Calculations on TiSn2Se6 (C2/m) with PBE+D3(BJ) yield a ΔHf of -0.57 eV per atom.
Calculations on O replacing N (O_N) (next to 3 Ge) in ordered Ge1.5Si1.5N4 (P-6) (1 in 16) with GGA-PBEsol yield a unit-cell parameter a of 7.927 Å, a cell length c of 3.009 Å, an average bond length at the dopant site (3 nearest neighbors) of 1.927 Å and an atomic volume change ΔΩ/Ω0 of 1.694 %.
With PBE+D3, we obtain for a free-standing 2D crystal of cadmium chloride (CdCl2) (R-3m) (5 layers) an EA of 4.28 eV.
Calculations on Bi replacing Pb (Bi_Pb) (site 1 of 2) in Pb6SeS5 (C2/m) (16.7% Bi) with GGA-PBE (remark: doubtful) yield a unit-cell parameter a of 7.362 Å and a cell length c of 7.489 Å.
With GGA-PBE, we obtain for a neutral B vacancy (V_B) in wurtzite BN (under +2.4% of biaxial strain in the (0001) plane, 48-atom cell, B-rich) a formation energy E_f of 7.51 eV.
Calculations on ordered CdSe0.25S0.75 (P-43m) with revPBE+D3(BJ) yield a volume of 25.8 Å3/atom.
Calculations on CuPt-ordered Ga0.5Al0.5As(11-20) (12.0 Å film) with MACE-MPA-0 (machine-learned potential) yield a surface energy per unit area of 0.62 J/m^2.
With PBE+D3(BJ), we obtain for a neutral S vacancy (next to 2 Sn and 1 V) in SnNbVS6 (Cm) (27-atom cell, from the pure elements) a formation energy E_f of 1.19 eV.
Calculations on the (11-20) surface of SnGeSeTe (R3m) (4.2 Å film) with optB88-vdW (remark: doubtful: it includes the strain energy of another functional's geometry) yield a surface energy per unit area of 0.34 J/m^2.
With r²SCAN+D3(BJ)-ATM, we obtain for F replacing N (F_N) (site 1 of 2) in Hf3CN2 (C2/c) (1 in 12) a DOS within ~0.4 eV of EF of 0.239 states/eV per atom.
Calculations on neutral antisite Mo on the W sublattice (Mo_W) in ordered W0.25Mo0.75N (P-3m1) (32-atom cell, from the pure elements) with DFT-LDA yield a formation energy E_f of -0.55 eV.
With PET-MAD-S 1.6 (machine-learned potential), we obtain for Ga5AlP3As3 (Cm) a volume of 21.5 Å3/atom.